Computed values

Formula; Space group; Functional; Result; observed
RbAg₃S₂; C2/m; r2SCAN; "average Bader volume of Rb 27.9 Å^3; average Bader volume of Ag 19.3 Å^3; average Bader volume of S 26.7 Å^3"; -
CsLiSnTe2; C2/m; r2SCAN+rVV10; "principal EFG component Vzz at the Cs site -6.85 ×10²¹ V/m²; asymmetry parameter of the electric field gradient at Cs 0.35; Cs quadrupolar coupling magnitude 0.568 MHz; position of the highest-frequency peak in the cesium NQR spectrum 0.120 MHz; principal EFG component Vzz at the Li site -0.031 ×10²¹ V/m²; asymmetry parameter of the electric field gradient at Li 0.77"; -
MoPt₉Zn₂; P4/mmm; r2SCAN; "ωp 3.82 eV; square root of the mean-square Fermi velocity 3.40 ×10⁵ m/s; ρλ 12.7 ×10⁻¹⁶ Ω m²; smallest intraband plasma frequency 2.62 eV; ωp,max 4.30 eV; resistivity × MFP along the best axis 10.2 ×10⁻¹⁶ Ω m²"; -
CsAg₃VS₄; P-43m; HSE06; calculated bandgap energy 1.61 eV; -
Sn₆PoSe₅; C2/m; r2SCAN+rVV10; "Bader partial charge averaged over Sn sites 0.85 e; Bader partial charge averaged over Po sites -0.54 e; Bader partial charge averaged over Se sites -0.91 e"; -
lepidocrocite (FeO(OH)); Cmc2₁; r2SCAN+U+rVV10; "number of electrons in occupied 3d states per Fe atom 5.6; centroid of the occupied Fe 3d PDOS (E_VBM = 0) -5.68 eV; number of electrons in occupied 2p states per O atom 5.2; centroid of the occupied O 2p PDOS (E_VBM = 0) -3.22 eV; number of electrons in occupied 1s states per H atom 0.3; centroid of the occupied H 1s PDOS (E_VBM = 0) -6.51 eV"; -
Ta2NiRh; P4mm; r2SCAN; "nearest-neighbour bond length d(Ta–Ni) 2.55 Å; nearest-neighbour bond length d(Ta–Rh) 2.65 Å"; -
NbVO₄; I4₁/a; r2SCAN+U; calculated bandgap energy 1.27 eV; -
Ra₂CuHgO₄; P4/mmm; r2SCAN; "cohesive energy (E_coh) 4.06 eV atom⁻¹; ρ 8.42 g/cm³; formation energy with SOC -1.733 eV atom⁻¹"; -
CaInGa₂; P4/mmm; r2SCAN; "principal EFG component Vzz at the Ca site -0.55 ×10²¹ V/m²; asymmetry parameter of the electric field gradient at Ca 0.00; Ca quadrupolar coupling magnitude 0.540 MHz; position of the highest-frequency peak in the calcium NQR spectrum 0.116 MHz; principal EFG component Vzz at the In site 5.34 ×10²¹ V/m²; asymmetry parameter of the electric field gradient at In 0.00"; -
AgIrCl₆; C2; r2SCAN+rVV10; formation energy per atom -0.65 eV atom⁻¹; -
δ-Ga₂O₃; -; HSE06; calculated bandgap energy 4.32 eV; Ga2O3 (C2/m): band gap = 4.9 eV (direct)
LaRhGa2; P21/m; r2SCAN; "nearest-neighbour bond length d(Rh–Ga) 2.61 Å; nearest-neighbour bond length d(La–Rh) 2.79 Å"; -
CaEuCl₄; Cmmm; r2SCAN+rVV10; hole effective mass along [001] 12 m_0; -
YCI; C2/m; HSE06; bandgap calculated with spin–orbit coupling (SOC) 0.00 eV; band gap = 0 eV (a metal, no gap)
SrCeS₃; Pnma; r2SCAN; "nearest-neighbour bond length d(Ce–S) 2.70 Å; nearest-neighbour bond length d(Sr–S) 2.93 Å"; -
Ti₂Ta₂NbC₅; R3m; r2SCAN; (ρλ)_max (worst transport axis) 12.4 ×10⁻¹⁶ Ω m²; -
K₂PuPd₃H₁₂; R-3m; r2SCAN; "magnetic moment on the plutonium atom 4.40 μB; magnetic moment on the palladium atom 0.03 μB"; -
AgCoF₄; C2/m; r2SCAN+U; "principal EFG component Vzz at the Ag site 7.24 ×10²¹ V/m²; asymmetry parameter of the electric field gradient at Ag 0.31; principal EFG component Vzz at the Co site 18.6 ×10²¹ V/m²; asymmetry parameter of the electric field gradient at Co 0.08; Co quadrupolar coupling magnitude 189 MHz; position of the highest-frequency peak in the cobalt NQR spectrum 40.4 MHz"; -
Nb2V3Ga; R-3m; r2SCAN; DOS at the Fermi level 0.98 per eV per atom; -
K₂Mg₂Se₂S; C2/m; r2SCAN+rVV10; volume per atom 27.5 Å3/atom; -
Fe2Rh3Cu; P4/mmm; r2SCAN; "450 nm reflectance 58 %; 550 nm reflectance 63 %; 633 nm reflectance 61 %; 650 nm reflectance 62 %"; -
Y₆Cu₅Al; Cmmm; r2SCAN; DOS at the Fermi level 0.55 per eV per atom; -
La4Ir2Te; R-3m; r2SCAN+rVV10; "ε″ (interband, 3 eV) 16; ε″ (interband, 5 eV) 8.5"; -